We ran PBEsol ΔSCF on r2SCAN+rVV10 geometries on an Al atom (in C2H6AlO; bonded to O and C, and to 2 O of the surface) of the adsorbed product of the step O-AlEt2* + H2O → O-AlEt(OH)* + C2H6 (earlier: AlEt3 monomer binds at O-H and loses Et as C2H6) on amorphous Ta2O5 with 4.7 OH per nm² (coverage 0.79 per nm²) (remark: not checked against measurements; one small patch, and a learned potential made the glass; the surface is metastable, as it has a lower form; the product may have lower forms) and found that its Al 2p3/2 CLS (reference: Al coordinated to 3 C in a free Et3Al molecule) is -1.61 eV.

When Ti diffusion in the Cu bulk is calculated with rev-vdW-DF2 (remark: the same calculation in r2SCAN missed its lab check), the energy of substitutional Ti above the most favourable Ti configuration there is 0.00 eV and the energy of the Ti_Cu–V_Cu pair relative to the most stable Ti state there is 1.09 eV.

We ran r2SCAN+rVV10 on the reaction O-H* + GeMe4 → O-GeMe3* + CH4 (first ligand exchange) on α-Al<sub>2</sub>O<sub>3</sub>(0001) bearing 15.3 bridging OH per nm² (hydroxylated) (1.37 nm² cell) and found that its length of the newly formed Ge–O bond in the product is 1.86 Å.

We ran a mean-field microkinetic model on optB88-vdW//rev-vdW-DF2 (worse than guessing on published processes) on thermal ALD of TiSi on Si-terminated TiSi(210) (axes b < c < a) from Ti(CH3)2Cp2, then SiHCl3, then H2 (doses: 10 Pa for 2 s then 100 Pa for 10 s then 100 Pa for 10 s, with 5 s purges) (remark: this model missed its lab check; growth from the precursor alone may be false; the model has no sink for the precursor's carbon, so any that stays limits growth; some by-products' volatility is assumed; etching, with solid C favoured; that may be false, as this functional puts deposition too far uphill; the amount may depend on the film's assumed reach; etching may be this functional's error) and found that its net growth per cycle (GPC) of Si at 400 °C is -7.5 atoms/nm² and its net growth per cycle (GPC) of Ti at 400 °C is -7.5 atoms/nm².

We ran HSE06 on r2SCAN geometries on an O atom (bonded to 3 In and 1 Zn at 2.02 to 2.33 Å) in a-In–Ga–Zn–O with cation ratio In:Ga:Zn = 3:1:1 (defect-free, quenched sample 5) (remark: such values missed their lab check; a learned potential made the glass) and found that its ¹⁷O quadrupolar coupling constant C_Q is 5.16 MHz.

We ran LDA on r2SCAN+rVV10 geometries on a free-standing (101) film of 8 cation layers cut from polar orthorhombic (Pca21) ZrO2 (polar axis c, with 1 × (O²⁻ added on the positive face and O²⁻ taken off on the negative face) per 37 Å² cell) (remark: not checked against measurements; includes the effect of the field from its faces' net charge; the bare film is only metastable) and found that its reaction energy per pair of charges placed on the surfaces, relative to the clean slab (negative if favourable) is -0.485 eV.

We ran r2SCAN on HSE06 geometries on a gold interstitial defect in gallium mononitride (charge +2, spin 1/2, about Cs symmetry, nucleus: Au with 2 N at 1.90 to 2.08 Å and 2 Ga at 2.33 to 2.42 Å, part of the defect, 1.9 Å from the atom with the most spin) and found that its spin-up minus spin-down electron count in the atom's Voronoi cell is 0.107 electrons.

We ran r2SCAN+rVV10//rev-vdW-DF2 on the reaction Pt(acac)2(g) + 2 Al(CH3)3(g) → Pt(s) + 2 Al(acac)(CH3)2(g) + 1/2 C2H4(g) + CH4(g) (acac: acetylacetonate) (remark: this method missed its lab check, putting depositions too far uphill) and found that its ΔE<sub>elec</sub> of reaction is -6.05 eV, its thermodynamic driving force as ΔG of reaction at 200 °C, each gas at 1 bar is -6.07 eV, its thermodynamic driving force as ΔG of reaction at 300 °C, each gas at 1 bar is -6.09 eV and its thermodynamic driving force as ΔG of reaction at 400 °C, each gas at 1 bar is -6.10 eV.

When the etch step *OH + *OH → *O + H2O(g) (H2O forming from OH and a neighbouring OH; once the site has reacted with 2 HF) on clean (111) face of In<sub>2</sub>O<sub>3</sub> in the bixbyite structure (1.78 nm² cell) is calculated with HSE06-D3(BJ)//r2SCAN+rVV10 (remark: not checked against measurements; a better way to the gas may need less; the product is barely a minimum), the desorption energy E<sub>des</sub> of the volatile product is 1.19 eV.

We ran hybrid DFT (HSE06) on calcium incorporated on the aluminum sublattice next to lithium incorporated on the aluminum sublattice in aluminium nitride (charge -2, spin 1/2, about Cs symmetry, nucleus: N with 2 Al at 1.83 Å, 1 Li at 2.07 Å and 1 Ca at 2.16 Å, with the most spin) and found that its net p-electron spin within the atom's projector augmented-wave sphere is 0.513 electrons.

When Be on Ta's site in amorphous Ta75Si25 (mean over sites) is calculated with DFT (r2SCAN) (remark: not checked against measurements; a learned potential made the glass; sites were chosen for an easy hop of the host's atom), the E<sub>bind</sub> to an adjacent Ta vacancy (> 0 for attraction) is -0.03 eV, the jump barrier into an adjacent tantalum vacancy is 0.57 eV and the Q − Q<sub>self</sub> for the vacancy hop, with Ta as the self-diffusing atom (barrier difference less binding) is 0.12 eV.

We ran DD-r2SCAN on titanium incorporated on the silicon sublattice next to a vacancy on the nitrogen sublattice in β-trisilicon tetranitride (on the N site with 3 Si neighbours at a mean 1.73 Å, net spin 0 μB at charge +3 and 1 μB at charge +2, in a metastable form at charge +2) (remark: it has rearranged away from the named sites; one charge is never the lowest (negative U); such barriers missed their lab check, and real ones can be far lower) and found that its classical h⁺ capture barrier (CCD curve crossing, q<sub>initial</sub> = +2) is 0.29 eV and its Marcus hole-capture barrier, q = +2 is 0.29 eV.

When the gas-phase protolysis Pt(MeCp)(CH3)3 + HBr → Pt(MeCp)(CH3)2Br + CH4 is calculated with ωB97M-V//ωB97X-D3(BJ), the κ<sub>Eck</sub> at 100 °C for the highest-lying TS is 1.7, the κ<sub>Eck</sub> at 200 °C for the highest-lying TS is 1.4, the κ<sub>Eck</sub> at 300 °C for the highest-lying TS is 1.2 and the κ<sub>Eck</sub> at 400 °C for the highest-lying TS is 1.2.

When W(CH<sub>3</sub>)<sub>6</sub>* → W(CH<sub>2</sub>)(CH<sub>3</sub>)<sub>5</sub>* + H* on Si-terminated tetragonal WSi<sub>2</sub>(112) with 14.5 preadsorbed Si atoms/nm² (1.24 nm² cell) is calculated with optB88-vdW//rev-vdW-DF2 (remark: the same calculation in rev-vdW-DF2 missed its lab check on clean surfaces' barriers; an adsorbed state may be short-lived; the search may have missed a lower arrangement of the layer; a lower path, on which other bonds change too, may exist; the barrier may be too low, as DFT didn't follow the whole path), the activation energy from the adsorbed reactant is 1.97 eV.

We ran r2SCAN+rVV10 on the reaction Ge-S + HBr → Ge-Br + H-S of one molecule with one Ge-S bond in glassy GeS<sub>2</sub> (at one 2.14 Å bond picked for a low product, with the attacked Ge bonded to 3 S, and the leaving S to 2 Ge at an angle of 104° to the bond, in the product) (remark: a learned potential made the glass; the molecule splits at another bond first; the attacked bond doesn't fully break) and found that its Bader charge on Ge at the site of attack is 1.41 e, its net Bader charge on the departing S is -0.36 e, its atoms-in-molecules (AIM) net charge of the molecule's bromine is -0.38 e and its net atomic charge of the transferred H from Bader analysis is 0.10 e.

When Co on C's site in 3C-SiC (space group F-43m) (charge +2, 1 unpaired electron, Co relaxed off the site, like an interstitial beside a vacancy) is calculated with DFT (PBEsol) (remark: from a small supercell, whose images affect the defect strongly; the force constants are rough; sensitive to a small gap between the defect's levels), the on-site spring constant k<sub>min</sub> of cobalt in the most compliant direction is 9.5 eV/Å², the on-site IFC of Co (intermediate axis) is 19.8 eV/Å² and the on-site IFC of Co (stiffest axis) is 20.4 eV/Å².